DFT results

crystal	space group	case	method	remark	result
alpha-GaN	-	O_N-Li_Ga pair, lowest-energy structure taken separately for each charge	HSEsol	not checked against measurements	(1+/0) thermodynamic transition level above the valence band edge 0.13 eV; pressure derivative of the (+1/0) level position above the valence-band maximum -8 meV/GPa; linear pressure coefficient of E_CBM − ε(+1/0) 44 meV/GPa
diamond cubic Si	Fd-3m	C on Si's site next to a vacancy of Si, net spin 0 μB at charge 0 and 1 μB at charge -1	r²SCAN	the spin is unsure; may be a broken-symmetry spin state; this method missed its lab check	(0/1-) thermodynamic transition level above the valence band edge 0.42 eV; (0/1-) thermodynamic transition level below the conduction band edge 0.36 eV
substitutional Se at the W site in a freestanding 2H-WSe2 monolayer under a tensile biaxial strain of 2%	-	-	r2SCAN+rVV10+SOC	such values missed their lab check	(1+/0) thermodynamic transition level above the valence band edge -0.18 eV; (1+/0) thermodynamic transition level below the conduction band edge 1.34 eV; (+1/0) charge transition level relative to the vacuum level -5.35 eV; (0/1-) thermodynamic transition level above the valence band edge 0.97 eV; (0/1-) thermodynamic transition level below the conduction band edge 0.19 eV; (0/-1) charge transition level relative to the vacuum level -4.20 eV
Re on Mo's site beside O on S's site in free-standing monolayer 2H-MoS2	-	-	r2SCAN+rVV10	such values missed their lab check	(1+/0) thermodynamic transition level above the valence band edge 1.20 eV; (1+/0) thermodynamic transition level below the conduction band edge 0.57 eV; (+1/0) charge transition level relative to the vacuum level -4.96 eV
monoclinic HfO2	P21/c, monoclinic	Sr_Hf center, net magnetization 1 μB (q = -1), 0 μB (q = -2)	DD-r2SCAN	one charge is never the lowest (negative U)	(1-/2-) thermodynamic transition level above the valence band edge 1.56 eV; (1-/2-) thermodynamic transition level below the conduction band edge 5.02 eV
2H-AlN	-	O_N-Hf_Al pair, lowest-energy structure taken separately for each charge	DD-r2SCAN	not checked against measurements	(1+/0) thermodynamic transition level above the valence band edge 4.89 eV; pressure derivative of the (+1/0) level position above the valence-band maximum 23 meV/GPa; linear pressure coefficient of E_CBM − ε(+1/0) 21 meV/GPa
zinc-blende GeSi	F-43m	Ca on Si's site	G0W0 from r2SCAN + r2SCAN relaxation energies	a charge may not be stable; not converged with the cell's size; not checked against measurements	(1-/2-) thermodynamic transition level above the valence band edge 0.78 eV
Al3YN4	Cm, monoclinic	Ru_Y center, ordered phase of the alloy	DD-RSH-CAM	less sure for a partly filled d or f shell; a charge may not be stable	(1-/2-) thermodynamic transition level above the valence band edge 4.19 eV; (1-/2-) thermodynamic transition level below the conduction band edge 0.08 eV